Task: estimate the HSE06 on r2SCAN geometries result for an O atom (bonded to 1 In, 1 Ga and 1 Zn; 3.33 Å from the defect) at an O vacancy holding one H (charge -1; as H on metal; the missing O was bonded to 2 In and 1 Zn; nearest metals Zn at 1.4 Å, Ga at 1.5 Å, In at 2.4 Å, Zn at 2.9 Å and Zn at 3.5 Å) in InGaZnO4 quenched into the amorphous state at 3 K ps⁻¹ (remark: such values missed their lab check; a learned potential made the glass; metals trap two of the electrons, and in HSE06 such forms are almost never as stable as charge +1).
Answer: NQCC C_Q for ¹⁷O 5.44 MHz